DFT results

Sn substituting for Al at the Σ3 (111)[1-10] symmetric tilt grain boundary in CsCl-type RuAl (one solute atom per 0.62 nm²) was studied in PBEsol (remark: not checked against measurements; the fracture surfaces are metastable), where its Rice-Wang change in work of separation per solute atom, solute at its most stable site on either fracture surface (negative if embrittling) equals -1.29 eV. Within RPBE, Ge segregated at the Σ5 (310)[001] symmetric tilt grain boundary in fcc Ir (one impurity atom per 0.94 nm²) (remark: only its sign in r2SCAN was checked against measurements) is found to have a Rice-Wang change in cleavage work per impurity atom (negative when embrittling), impurity left in place on cleavage of -0.55 eV. W substituted for Mo at the (211) twin boundary of C11b-type MoSi₂ (one impurity atom per 0.85 nm²) was studied in r²SCAN (remark: not checked against measurements), where its Rice-Wang change in work of separation per solute atom, solute at its most stable site on either fracture surface (negative if embrittling) equals 0.01 eV, its W_sep(segregated) − W_sep(clean), solute at the lowest-energy site on either fracture surface equals 0.00 J/m^2 and its surface segregation energy from a substitutional site in bulk MoSi₂, solute at its most stable site on either fracture surface (negative if bound) equals 0.01 eV. Within PBEsol, Zn substituting for Cu at the (112)[1-10] symmetric tilt grain boundary in θ-CuAl2 (one solute atom per 0.83 nm²) (remark: not checked against measurements; the fracture surfaces are metastable) is found to have a Rice-Wang change in cleavage work per impurity atom (negative when embrittling), impurity left in place on cleavage of -0.21 eV. C at the Σ11 (113)[1-10] symmetric tilt grain boundary of fcc Au (one impurity atom per 0.71 nm²) was studied in RPBE (remark: only its sign in r2SCAN was checked against measurements), where its Rice-Wang change in work of separation per solute atom, solute at its most stable site on either fracture surface (negative if embrittling) equals -0.64 eV. Within RPBE, Mo substituting for Al at the coincidence interface of NiAl(110) with bcc Ta(110) (areal solute density 1/0.70 nm⁻², commensurate 2:3 surface cells, θ = 0°, ε(Ta) = 0.1%, 0.1%) (remark: the same calculation in r2SCAN missed its lab check; an idealized interface, with no sites tried inside the Ta; the conductor would break within itself first) is found to have a Rice-Wang change in work of separation per solute atom, solute on the NiAl fracture surface (negative if embrittling) of 0.31 eV. Within PBEsol, Cu at the coherent Ir(111)/Ru(0001) interface (areal solute density 1/0.77 nm⁻², commensurate 1:1 surface cells, θ = 0°, ε(Ru) = 0.5%, 0.5%) (remark: the same calculation in r2SCAN missed its lab check; an idealized interface, with no sites tried inside the Ru; the conductor would break within itself first) is found to have a Rice-Wang change in work of separation per solute atom, solute on the Ru fracture surface (negative if embrittling) of -0.02 eV. Ti substituting for Hf at the (011) twin boundary in monoclinic HfO₂ (in charge state 0, with 1.13 nm² of boundary area per solute atom) was studied in DD-PBE0 (remark: not checked against measurements; the cut leaves faces that lie above the crystal's plain ones), where its Rice-Wang change in work of separation per solute atom, solute at its most stable site on either fracture surface (negative if embrittling) equals -0.44 eV. Within PBEsol, P replacing Si at the coincidence heterointerface of the tetragonal polymorph of MoSi₂, (110) face, and the N-terminated (111) face of TiN (one solute per 0.71 nm² of interface, lattice-matched at 4:9 surface cells with a 0.1° twist, mismatch strain of 0.9% and 0.6% taken up by TiN) (remark: the same calculation in r2SCAN missed its lab check; an idealized interface, with no sites tried inside the TiN; the fracture surfaces are metastable) is found to have a Rice-Wang change in work of separation per solute atom, solute on the MoSi₂ fracture surface (negative if embrittling) of -0.90 eV. Sn at the coincidence-site interface formed by Ru(0001) and WC-structure TaN(0001) with Ta termination (one solute per 1.01 nm² of interface, lattice-matched at 16:13 surface cells with a 13.9° twist, mismatch strain of 2.2% and 2.2% taken up by TaN) was studied in r²SCAN (remark: this method missed its lab check; an idealized interface, with no sites tried inside the TaN; the host has moments that may be an artifact; the conductor would break within itself first), where its Rice-Wang change in work of separation per solute atom, solute on the TaN fracture surface (negative if embrittling) equals -1.59 eV and its shift in the work of separation per unit interface area due to segregation, for cleavage leaving the solute on TaN equals -0.25 J/m^2. Within PBEsol, Bi at the Σ11 (332)[1-10] symmetric tilt grain boundary of fcc Cu (one impurity atom per 1.20 nm²) (remark: only its sign in r2SCAN was checked against measurements) is found to have a Rice-Wang change in cleavage work per impurity atom (negative when embrittling), impurity left in place on cleavage of -1.38 eV. F at the Cu(111)/Ta-terminated rock-salt TaN(111) coincidence interface (one solute per 0.72 nm² of interface, lattice-matched at 13:9 surface cells with a 13.9° twist, mismatch strain of -2.3% and -2.3% taken up by TaN) was studied in RPBE (remark: the same calculation in r2SCAN missed its lab check; an idealized interface, with no sites tried inside the TaN; the partner has distorted; the conductor would break within itself first), where its Rice-Wang change in work of separation per solute atom, solute on the Cu fracture surface (negative if embrittling) equals -0.75 eV. Ar at the coincidence interface between Cu(111) and bcc Ta(110) (areal solute density 1/0.78 nm⁻², commensurate 14:10 surface cells, θ = 10.2°, ε(Ta) = 3.1%, -2.7%) was studied in r²SCAN (remark: this method missed its lab check; an idealized interface, with no sites tried inside the Ta; the conductor would break within itself first), where its Rice-Wang change in work of separation per solute atom, solute on the Ta fracture surface (negative if embrittling) equals -5.46 eV and its areal change in interface separation energy caused by the solute, solute left on the Ta surface equals -1.13 J/m^2. Within RPBE, Cu at the coincidence interface of Rh(111) with N-terminated wurtzite AlN(000-1) (one solute atom per 0.75 nm², matched at 4:3 surface cells, rotated by 30°, AlN strained by -0.1% and -0.1%) (remark: the same calculation in r2SCAN missed its lab check; an idealized interface, with no sites tried inside the AlN; includes a transfer of charge that parted faces wouldn't have) is found to have a Rice-Wang change in work of separation per solute atom, solute on the AlN fracture surface (negative if embrittling) of -0.06 eV.